DFT results

Y6FeBi2 (P-62m, #189), in the Y6FeSb2 lattice / HSE06 / calculated electronic band gap: 0.00 eV